Crystal	Case	Method	Remark	E_vac − E_VBM [eV]
CdBr2	two-dimensional (2D) nanosheet	PBEsol	-	7.17
ordered HfS0.5Se1.5	two-dimensional (2D) nanosheet	PBE+SOC	-	5.38
InSbS3	two-dimensional (2D) nanosheet	PBEsol	-	6.02
ordered SnS0.5Se0.5	two-dimensional (2D) nanosheet, in-plane uniaxial ε = +0.8%, ⊥ shortest lattice translation	PBE	-	4.44
GeSb2Se4	two-dimensional (2D) nanosheet	LDA	doubtful	5.75
TlI	two-dimensional (2D) nanosheet, under an in-plane biaxial strain of +2%	PBEsol	-	5.33
ordered MoTe1.5S0.5	two-dimensional (2D) nanosheet	r2SCAN	doubtful	4.87
BiSb3S6	sheet, +2% uniaxial strain in its plane, at right angles to a shortest lattice vector, other dimensions held	PBE0@PBE	doubtful	6.26
HfSSe	two-dimensional (2D) nanosheet	PBE	-	5.81
GeSe	sheet	LDA	-	4.39
W3S4Se2	sheet, +2.4% biaxial strain in its plane	PBEsol	doubtful	5.24
ordered Hf0.75Ti0.25S0.25Se1.75	two-dimensional (2D) nanosheet	LAK	-	5.76
ordered Hf0.5Zr0.5SSe	two-dimensional (2D) nanosheet, under an in-plane biaxial strain of -1%	optB86b-vdW	-	5.87
AlOCl	two-dimensional (2D) nanosheet	AM05	-	7.52
MoS2	two-dimensional (2D) nanosheet, uniaxial strain of +1.6% in the sheet plane, transverse to the shortest primitive vector, no Poisson relaxation	PBEsol	-	5.95
Ge2Bi2S5	two-dimensional (2D) nanosheet	LDA	-	5.79
GeSb2STe3	two-dimensional (2D) nanosheet, uniaxial strain of -1.6% parallel to the shortest primitive vector	PBEsol	doubtful	4.38
SnSe	two-dimensional (2D) nanosheet, under an in-plane biaxial strain of +1.5%	HSE06@PBE	-	4.68
ZrNCl	two-dimensional (2D) nanosheet, under an in-plane biaxial strain of +1.2%	HSE06@PBE	-	7.17
GaSe	two-dimensional (2D) nanosheet, uniaxial strain of +0.5% parallel to the shortest primitive vector	LDA	-	5.88
ordered AsBrCl0.5I1.5	two-dimensional (2D) nanosheet	PBE+D3	doubtful	6.35
ordered Sn0.5Ge0.5S2	two-dimensional (2D) nanosheet, cell parameters taken from SnGeSe4	revPBE	-	6.77
SnZnS2	two-dimensional (2D) nanosheet, cell parameters taken from SnZnSe2	PBEsol	doubtful	6.05
ordered TiS1.5Se0.5	two-dimensional (2D) nanosheet, uniaxial strain of -1% parallel to the shortest primitive vector	PBE	doubtful	6.29
WS2	two-dimensional (2D) nanosheet, cell parameters taken from WSe2	HSE06@PBE	-	5.63
PtPdS4	two-dimensional (2D) nanosheet, under an in-plane biaxial strain of +3%	PBEsol	-	6.20
InS	two-dimensional (2D) nanosheet, under an in-plane biaxial strain of +6%	r2SCAN	-	6.30
Sb2SSeTe	two-dimensional (2D) nanosheet	PBE	doubtful	5.93
GeBi2Se2Te2	two-dimensional (2D) nanosheet, in-plane uniaxial ε = -2%, ⊥ shortest lattice translation	r2SCAN	doubtful	4.49
GaTe	two-dimensional (2D) nanosheet	PBE+D3(BJ)	-	5.30
TlGaSSe	sheet	PBE	doubtful	5.34
BiSbTe3	two-dimensional (2D) nanosheet	r2SCAN	-	5.26